DFT results

Formula  Theory  Remark  Result
AgMg(110) in contact with rock salt-structured SrO(110)  r2SCAN+rVV10  -  vertical distance across the interface 2.67 Å
Ta2B(001) on Sr3Sn2O7(100)  r2SCAN+rVV10  -  closest atomic contact across the interface 2.06 Å; interface dipole potential 4.10 eV
interface between La0.8Si0.2O1.37N0.15 and 4H-SiC  DFT-r2SCAN  a learned potential made the glass  dielectric film density 5.57 g/cm^3; insulator ε_∞ 4.01
Cu(100)/AgCu2PS4(010)  r2SCAN+rVV10 with HSE06 band edges  this method failed a lab check: a barrier's change between two metals on one substrate  n-SBH 1.10 eV; p-SBH 1.40 eV